Computed values

PBEsol gives the band of the bend of OH bonded to Si (the highest in wavenumber of 3 such; 2 modes per cell) at the reacting site after the step Ge-O-H* + HfCl4 → Ge-O-HfCl3* + HCl (earlier: GeCl4 binds at O-H and loses Cl as HCl, then H2O replaces the grafted group's Cl with OH, releasing HCl (three times)) on α-cristobalite SiO2(101) surface with 4.9 single silanol groups per nm² (A_cell = 1.6 nm²) (remark: not checked against measurements; the product may have lower forms) an infrared band strength per cell for out-of-plane polarisation of 36 km/mol.